Simulation summary

formula	space group	method	theoretical VBM–CBM gap [eV]
Ga1 N3 Y2	Pnma, #62	r²SCAN	1.1
Nb2 O7 V1	C2, #5	r2SCAN+U+rVV10	1.1